1. substitutional defect Ti_W in an unsupported 2H-WSe2 sheet one monolayer thick: HSE06 (remark: a lower bound, as the guest's own compounds aren't counted; not checked against measurements) E^f[D^0] at the W-rich limit, with hcp Ti as the Ti reservoir -0.68 eV, E^f[D^0] at the Se-rich limit, with hcp Ti as the Ti reservoir -2.62 eV
2. vacancy of Se beside a vacancy of Se in free-standing monolayer PdSe2 (pentagonal): HSE06 (remark: a hybrid suits the metal reservoir poorly; not checked against measurements) ΔH_f (neutral, Δμ_Se = 0, bulk Se reference) 4.78 eV, formation energy in charge state 0 with the chemical potentials at the Se-rich limit 4.78 eV, formation energy in charge state 0 with the chemical potentials at the Pd-rich limit 3.48 eV